Calculated properties

According to DFT-r2SCAN, orthorhombic GaAgO2 (space group No. 33) has a density of 6.39 g/cc, a signed distance to the hull of all other phases (positive above) of 89 meV atom⁻¹ and an atomization energy per atom of 4.18 eV per atom.